Q: What does DFT-r2SCAN give for Sr2RuPdN [No. 123]?
A: The mean atoms-in-molecules (AIM) basin volume for Sr is 18.4 Å3, the mean atoms-in-molecules (AIM) basin volume for Ru is 25.1 Å3, the mean atoms-in-molecules (AIM) basin volume for Pd is 32.5 Å3 and the mean atoms-in-molecules (AIM) basin volume for N is 12.8 Å3.

Q: What does DFT-r2SCAN give for La2NiPd3As4 [No. 115]?
A: The mean atoms-in-molecules (AIM) basin volume for La is 21.6 Å3, the mean atoms-in-molecules (AIM) basin volume for Ni is 14.5 Å3, the mean atoms-in-molecules (AIM) basin volume for Pd is 18.6 Å3 and the mean atoms-in-molecules (AIM) basin volume for As is 19.6 Å3.

Q: What does DFT-r2SCAN give for ScZrSi2 [No. 38]?
A: The mean atoms-in-molecules (AIM) basin volume for Sc is 11.3 Å3, the mean atoms-in-molecules (AIM) basin volume for Zr is 15.7 Å3 and the mean atoms-in-molecules (AIM) basin volume for Si is 22.1 Å3.

Q: What does r²SCAN+rVV10 give for ReTeSCl4 [No. 82]?
A: The mean atoms-in-molecules (AIM) basin volume for Re is 13.2 Å3, the mean atoms-in-molecules (AIM) basin volume for Te is 24.5 Å3, the mean atoms-in-molecules (AIM) basin volume for S is 21.7 Å3 and the mean atoms-in-molecules (AIM) basin volume for Cl is 30.9 Å3.

Task: estimate the r²SCAN+rVV10 result for TlRuO3 [No. 148].
Answer: mean atoms-in-molecules (AIM) basin volume for Tl 27.9 Å3, mean atoms-in-molecules (AIM) basin volume for Ru 10.1 Å3 and mean atoms-in-molecules (AIM) basin volume for O 13.3 Å3

Task: estimate the DFT-r2SCAN result for Y8Zn2Ga [No. 12].
Answer: mean atoms-in-molecules (AIM) basin volume for Y 22.9 Å3, mean atoms-in-molecules (AIM) basin volume for Zn 37.9 Å3 and mean atoms-in-molecules (AIM) basin volume for Ga 42.4 Å3

Q: What does DFT-r2SCAN give for Hf4AgN2 [Cmcm]?
A: The mean atoms-in-molecules (AIM) basin volume for Hf is 14.5 Å3, the mean atoms-in-molecules (AIM) basin volume for Ag is 24.5 Å3 and the mean atoms-in-molecules (AIM) basin volume for N is 12.6 Å3.

Task: estimate the DFT-r2SCAN result for TaV2 [No. 194].
Answer: mean atoms-in-molecules (AIM) basin volume for Ta 18.0 Å3 and mean atoms-in-molecules (AIM) basin volume for V 13.4 Å3